Simulation summary

LiPoO2Br [P21/m], (010) surface, 8.2 Å film by DFT-PBEsol -> IP 6.41 eV
Ta2Co3Ru [R-3m] by DFT-r2SCAN -> net magnetization 0.79 μB/atom
ScGe2TaO8 [I-4], neutral O vacancy (site 2 of 2), 24-atom cell, from the pure elements by DFT (LDA) (remark: doubtful: it includes the strain energy of another functional's geometry) -> formation energy E_f 4.14 eV
Ag2Al [C2/c], (1 1 0) face, slab thickness = 8.2 Å by TM (remark: doubtful: a label or description may not fit the structure that was computed) -> D(E) averaged from about 0.2 eV below to about 0.2 eV above E_F 0.258 states/eV per atom
Zr4NbN5 [R-3m], neutral Zr vacancy (site 2 of 2), 30-atom cell by DFT-HSE06 -> D(E) averaged from about 0.4 eV below to about 0.4 eV above E_F 0.267 states/eV per atom
TaSn2 [Fddd], (1 0 0) face, slab thickness = 5.6 Å by DFT-PBEsol -> surface energy σ 1.20 J/m^2
Ag2SiSTe2 [Cmc21] by DFT-HSE06 -> onset energy of strong light absorption (abs. coeff. 10/μm) 2.189 eV, R at 589 nm 30.38 %, n(589 nm) 3.432, k at 589 nm 0.278, n(193 nm) 2.054, k at 193 nm 1.792
TaSnS4 [P2_1/m], free-standing 2D crystal, 1 monolayer by r²SCAN+rVV10 -> workfunction 5.74 eV
Ba2FeNbO6 [Fm-3m] by DFT (LDA) (remark: not the ground state; doubtful: the moment doesn't fit the electron count, so bands are partly filled on this k-mesh) -> maximum spin magnetic moment on a single atom 3.773 μB
Sr4PdAu7Sn2Ge6 [I-42m] by PET-OMAD-S (machine-learned potential) -> arithmetic mean of the Voigt and Reuss shear moduli 24.49 GPa, VRH Young's modulus 66.55 GPa, Γ-point frequency of the computational cell's topmost phonon branch 211.7 cm-1, mixing enthalpy with respect to P-4m2 Sr2Pd4SnGe3 and P-4m2 Sr2Au4SnGe3 -0.506 meV atom⁻¹, Poisson's ratio (Voigt–Reuss–Hill average) 0.359, longitudinal wave velocity of the polycrystalline aggregate 3.392 km/s
RbErO2 [R-3m], (11-20) face, slab thickness = 3.4 Å by DFT-PBEsol -> IP 3.09 eV
In4AlP3SbAs [Cm] by DFT (LDA) (remark: doubtful: it includes the strain energy of another functional's geometry) -> mixing enthalpy with respect to Imm2 In4AlP3As2 and Imm2 In4AlP3Sb2 2.964 meV atom⁻¹
BaYAgSSe2 [Cmcm], Y_{Ba}[0] defect, relative to the pure elements, supercell of 36 atoms by DFT-r2SCAN -> formation energy E_f 2.37 eV
PtAgCu2 [R-3m], (11-20) face, slab thickness = 5.4 Å by DFT-PBEsol (remark: doubtful) -> D(E) averaged from about 0.2 eV below to about 0.2 eV above E_F 0.449 states/eV per atom
digallium pentatelluride [I4/m], Sn_{Te} defect (4-fold site), 1 in every 20 substituted by DFT-r2SCAN -> energy of substitution -0.18 eV
Mo3Ge4Si2 [C2/m], Ga substituting for Ge (next to 3 Ge, 5 Mo and 2 Si), 1 in 12 by DFT-PBEsol -> D(E) averaged from about 0.4 eV below to about 0.4 eV above E_F 0.247 states/eV per atom
MgO [Fm-3m], Au substituting for Mg, 1 in 16 by LAK (remark: doubtful: it includes the strain energy of another functional's geometry) -> energy of substitution 8.43 eV
tungsten diarsenide [C2/m] by r²SCAN-L -> D(E) averaged from about 0.4 eV below to about 0.4 eV above E_F 0.407 states/eV per atom
BaCaCu2Si2 [P-3m1], (11-20) surface, 6.1 Å film by DFT-PBEsol -> workfunction 3.15 eV
NiAg2Cu4 [R3m], (11-20) face, slab thickness = 4.0 Å by DFT-HSE06 -> workfunction 4.24 eV
Zn5CdS5Se [P2] by DFT-HSE06 -> ΔH_f -0.92 eV atom⁻¹
Zr3Ni [Cmcm], (1 1 0) face, slab thickness = 12.3 Å by DFT-r2SCAN -> surface energy σ 1.93 J/m^2
NbOBrI2 [C2], Sn_{Nb} defect, with 25% tin by HSE06+D3(BJ) -> calculated widest band gap in the vicinity of the Fermi level 1.310 eV, calculated HOMO-LUMO gap 0.000 eV
SrAuAs [I4_1md], (1 1 0) face, slab thickness = 12.4 Å by PBEsol+D3(BJ) -> IP 3.76 eV